Calculated properties

formula, space group, system, theory, remark, result
unmodified silver (111), -, "ordered monolayer of the phosphonic acid C4H11O3P (R-PO(OH)2 → RPO3* + H2, R = butyl)", rev-vdW-DF2, this kind of calculation missed its lab check, "grafting density giving the lowest per-molecule energy (of 3.47, 3.97 and 4.63) 3.47 molecules/nm²"
alpha-SnO, P4/nmm, "Y–Y defect pair (YSn–YSn), charge +2", r²SCAN, -, "Sn Bader charge (one atom, 3.5 Å from the defect center) 1.31 e; O Bader charge (one atom, 3.5 Å from the defect center) -1.35 e; Sn Bader charge (one atom, 3.9 Å from the defect center) 1.26 e; average Bader charge of 3 O atoms 4.2 Å from the defect center -1.35 e; O Bader charge (one atom, 4.3 Å from the defect center) -1.31 e; Sn Bader charge (one atom, 4.7 Å from the defect center) 1.26 e"
baddeleyite-type HfO2, -, "Sn–W defect pair (SnHf–WHf), charge -2, spin 1, about C1 symmetry, nucleus: O with 2 Hf at 2.05 to 2.09 Å and 1 W at 2.08 Å, 2.08 Å from the atom with the most spin", HSE, -, principal component of A(¹⁷O) with the smallest absolute value 2.71 MHz; intermediate-magnitude principal value of the ¹⁷O hyperfine tensor -3.21 MHz; oxygen-17 hyperfine interaction tensor eigenvalue farthest from zero 7.47 MHz; core contribution to the ¹⁷O Fermi contact term 2.19 MHz
amorphous phase of In-Ga-Zn-O with 1:3:2 cation stoichiometry, -, "O atom (bonded to 2 In, 1 Ga and 1 Zn; 3.88 Å from the defect) at interstitial H (charge +1; as a hydroxyl; nearest metals Zn at 2.3 Å, Ga at 2.3 Å, Zn at 2.8 Å, Ga at 2.9 Å and Ga at 3.0 Å)", HSE06 on r²SCAN geometries, such values missed their lab check; a learned potential made the glass; includes a lasting rearrangement of the glass, ¹⁷O quadrupolar coupling constant C_Q -2.70 MHz
amorphous InGaZnO4 with a low mass density of 5.24 g cm⁻³, -, "O atom (neighbours Zn at 1.89 Å (which has 3 O), In at 2.11 Å (5 O), In at 2.17 Å (5 O); 2.7 Å from the defect) at an O vacancy (charge 0; the missing O was bonded to 2 Ga and 1 Zn; nearest metals Ga at 1.4 Å, Ga at 1.6 Å, Zn at 2.2 Å, Ga at 3.3 Å and In at 3.3 Å)", LAK with a full core hole on r²SCAN geometries, such values missed their lab check; a learned potential made the glass, O K-edge absorption onset shift relative to the same atom without the defect 0.06 eV; centre-of-gravity shift of the O K-edge absorption spectrum with respect to the same atom in the defect-free cell -0.09 eV
wet chemical oxidation of the Si-Ge bond in SiGe (cluster model SiH2(OH)-GeH3) by ClO⁻ in water, -, "3 further explicit waters, etchant at 1 mol/L, one-step oxidation", r²SCAN-D4/SMD//B3LYP-D4, this method missed its lab check, "Gibbs free energy of association of the separated reactants into the reactant complex at 25 °C 11.3 kJ mol⁻¹; Gibbs energy of the transition state relative to the separated reactants (Si-O forms, Ge-O forms, Si-Ge breaks and O-Cl breaks, 25 °C) 31.4 kJ/mol; G(product complex) − G(separated reactants) at 25 °C -419.0 kJ mol⁻¹"
AlTiN2, I41/amd, "I(i) diffusion, at rest I takes a site of N and pushes that atom out, in the slowest direction, along [001]", r²SCAN+rVV10 + harmonic transition-state theory on rescaled r²SCAN geometries and vibrations, "not checked against measurements; the small cell strains the interstitial, raising its energy; the small cell strains the saddle, raising its energy; one saddle of the network is mostly a move of host atoms, with an assumed prefactor; a lower path may have been missed; most of the impurity would be trapped at vacancies, so a measured diffusivity would be lower; reaching this path from the most stable site may cost more", "log10 of the diffusion coefficient in m²/s at 100 °C -64.5; log10 of the diffusion coefficient in m²/s at 400 °C -38.7; log10 of the diffusion coefficient in m²/s at 800 °C -26.8; diffusion E_a (local Arrhenius slope, 400 °C) 4.28 eV; log₁₀ of the diffusivity prefactor in m²/s at 400 °C -6.7"
amorphous In-Ga-Zn oxide (In:Ga:Zn = 3:2:1), -, "O atom (bonded to 1 In and 2 Ga; 3.47 Å from the defect) at an O vacancy (charge +2; the missing O was bonded to 1 In and 2 Ga; nearest metals In at 2.2 Å, Ga at 2.4 Å, Ga at 3.2 Å, In at 3.7 Å and Ga at 3.8 Å)", LAK on r²SCAN geometries, such values missed their lab check; a learned potential made the glass, ¹⁷O quadrupolar coupling constant C_Q 4.87 MHz
amorphous phase of In-Ga-Zn-O with 2:1:2 cation stoichiometry, -, "In atom (bonded to 6 O; 2.64 Å from the defect) at interstitial H (charge +1; as a hydroxyl; nearest metals Zn at 2.4 Å, Zn at 2.4 Å, In at 2.5 Å, In at 2.6 Å and Ga at 2.7 Å)", LAK on r²SCAN geometries, "such values missed their lab check, which had only other elements; a learned potential made the glass", indium-115 quadrupolar coupling C_Q -71 MHz
"aqueous cleavage of the In-O bond of In(OH)2(H2O)-OGa(OH)2(H2O) (a cluster model of an oxide of In, Ga, Zn or Sn, such as IGZO or ITO) by oxalic acid", -, "3 further explicit waters, etchant at 1 mol/L, a path on which the metal first binds the new group", ωB97M-V/SMD//B3LYP-D4, "this method missed its lab check; the change with temperature is unreliable; the metal has fewer neighbors than in many solids, so may react far more easily than its film; the metal may hold too few waters; ωB97M-V's barriers on metals are below measured ones; forms with a further bridge, which can be much lower, were left out", "activation free energy at 80 °C (largest rise from the reactants or any earlier minimum) 60.3 kJ mol⁻¹; log₁₀(k_TST/s⁻¹) per bond (80 °C, [etchant] = 1 M) 4.0"
gaseous WF6(thf), -, name: hexafluoro(tetrahydrofuran)tungsten, ωB97M-V//ωB97X-D3(BJ), -, contribution of oxygen 2p atomic orbitals to the molecular orbital that loses an electron on vertical ionization 61 %; contribution of hydrogen 1s atomic orbitals to the molecular orbital that loses an electron on vertical ionization 21 %; contribution of carbon 2p atomic orbitals to the molecular orbital that loses an electron on vertical ionization 13 %; root-mean-square (RMS) radius of the orbital from which the electron is removed in vertical ionization 1.5 Å
atomic H adsorbed on Ru/Si-terminated CsCl-type RuSi(110) precovered with 6.2 N per nm², -, 0.97 nm² cell, rev-vdW-DF2, this method missed its lab check on clean surfaces; the surface itself rearranges, formation energy referenced to gas-phase H2 -0.14 eV; change in adsorption energy relative to the clean surface (positive = weaker binding) 0.08 eV